DFT results

r²SCAN predicts that a V_S[0] center (site 3 of 3) in lead cadmium sulfide Pb3Cd2S5 (space group C2/m) (supercell size: 30 atoms) has a mean outward shift of the defect site's first shell of neighbours of -0.121 Å and a largest shift of a host atom of 0.129 Å.
MACE-MPA-0 (machine-learned potential) gives a (11-20) slab of CoPt3Cu3 intermetallic (space group R3m) (4.0 Å thick film) a surface energy of 1.80 J/m².
PET-OMat-S (machine-learned potential) predicts that WCr5 (space group C2/m) has a bulk modulus of 226 GPa.
r²SCAN+D3(BJ) gives an In_Sr[0] center (17-fold site) in Sr3Ag2In9 intermetallic (space group C2/m) (supercell size: 28 atoms) a density of states within about 0.4 eV of the Fermi level of 0.284 states/eV per atom.
HSE gives a Ta_Nb center (site 4 of 4) in Nb15Rh intermetallic (space group Pm-3m) (1 out of 30) (remark: doubtful: it includes the strain energy of another functional's geometry) a substitution energy of -0.03 eV.
r²SCAN+rVV10 predicts that a (001) slab of CoPd2 intermetallic (space group I4/mmm) (22.2 Å thick film) has a magnetic moment of 0.92 μB per atom.
r²SCAN gives Cl substituting for S (site 2 of 3) in Cd6S5Se (space group P1) (1 in 15) a lattice constant a of 5.950 Å, a lattice constant b of 7.298 Å, a lattice constant c of 8.428 Å, a mean distance from the doped site to its 4 nearest neighbours of 2.794 Å and a change in volume per atom of 1.754 %.
LDA gives a (101) slab of SrRhGa intermetallic (space group P4/nmm) (3.7 Å thick film) (remark: doubtful: it includes the strain energy of another functional's geometry) a surface energy of 1.16 J/m².
SOGGA predicts that Nb3V4Sn2 (space group P-3m1) has a density of states within about 0.4 eV of the Fermi level of 1.061 states/eV per atom.
rVV10 gives As14InTe20 (space group R3) a lattice constant a of 11.07 Å and a lattice constant c of 29.26 Å.
r²SCAN+D3(BJ) predicts that a freestanding sheet of Au2BrI (space group P4_2cm) (1-layer) (remark: doubtful) has an ionization energy of 4.99 eV.
r²SCAN+SOC predicts that an Ag_Pd[0] center (next to 6 Ag, 4 Pd and 2 Sn) in Pd6Ag5Sn intermetallic (space group P2/m) (24-atom host supercell, chemical potentials taken from the elemental phases) (remark: doubtful: it includes the strain energy of another functional's geometry) has a formation energy of 0.42 eV.